At the HSE06 (relaxed in HSE06) level, interstitial H in amorphous InGaZnO4 of low density (5.24 g/cm³) (168-atom sample no. 6, Fermi level at the conduction band minimum, against ½H2) (remark: a learned potential made the glass; not checked against measurements; includes a lasting rearrangement of the glass) shows a formation energy of a hydroxyl with two nearby trapped electrons at the most stable site in charge state -1 of -0.22 eV.
At the DD-PBE0 level, interstitial H in amorphous Ga-Zn-O with an Ga/Zn atomic ratio of 5/1 (174-atom sample no. 7, Fermi level at the conduction band minimum, against ½H2) (remark: a learned potential made the glass; not checked against measurements; includes a lasting rearrangement of the glass) shows a formation energy of a hydroxyl with two nearby trapped electrons at the most stable site in charge state -1 of -0.40 eV.
According to HSE, missing oxygen atom in amorphous In-Ga-Zn oxide with In, Ga and Zn in the atomic ratio 1:1:2 (162-atom sample no. 3, Fermi level at the conduction band minimum, against ½O2) (remark: a learned potential made the glass; not checked against measurements) has a lowest defect formation energy over all sites, charge state +2 of 1.97 eV and a lowest defect formation energy over all sites, charge state 0 of 2.45 eV.